Simulation summary

When BaSn3O4 (barium tin oxide) (#190) is calculated with r2SCAN+rVV10, the volume per atom is 19.0 Å3/atom.
When LiAl (Pm-3m) is calculated with r2SCAN meta-GGA, the current spin polarization P (majority minus minority) is 0.00 %, the lowest Drude plasma frequency in any crystal direction is 7.66 eV, the maximum plasma frequency over all directions is 7.66 eV, the ρλ product is 10.4 10⁻¹⁶ Ω m², the ρλ figure of merit along the optimum axis is 10.4 10⁻¹⁶ Ω m² and the (ρλ)_max (worst axis) is 10.4 10⁻¹⁶ Ω m².
We ran r2SCAN meta-GGA on Mg4ZnSe5 (Cmc21) and found that its volume per atom is 25.6 Å3/atom.
When the (210) facet of TiTe4 (titanium telluride) (#124) is calculated with r2SCAN+rVV10, the surface energy per unit area is 0.38 J/m².
Experimentally, ZnSiP2 (I-42d) has a smallest direct gap of 3.03 eV (80 K, thermoreflection). We ran r2SCAN+rVV10 on chalcopyrite zinc silicon phosphide and found that its calculated direct band gap is 1.49 eV.
When SrNiSi3 (I4mm) is calculated with r2SCAN with the coupling to phonons, the r2SCAN electronic specific heat coefficient γ, including any spin-orbit correction is 5.36 mJ/(mol K²).
As measured, Bi4Ta2O11 (phase not stated) has a density of 9.306 g/cm³ (from XRD lattice parameters). When Bi4Ta2O11 (P-1) is calculated with r2SCAN+rVV10, the density is 9.40 g/cc, the formation energy ΔE_cp relative to the most competing phases is -3 meV per atom and the atomisation energy per atom is 5.58 eV/atom.
We ran r2SCAN+rVV10 on the (22-1) facet of Sr3LaC2N4F5 (#8) and found that its surface energy per unit area is 0.88 J/m².